compound & method & remark & acceptor level E$_{A}$ [eV] \\
\hline
crystal of Cu$_{2}$O with sodium doping of 10^16.1 per cm³, thermally annealed at 650 °C following 650 °C growth at anion share 1 under hydrogen at 10^−2 bar & VASP (PBEsol) & hydrogen from H2 or its compound with the anion, whichever gives it the lower chemical potential & 0.145 \\
10^15.5 cm⁻³ Mg-doped GaN from growth at 900 °C and anion share 1 & HSE (33% exact exchange) & - & 0.461 \\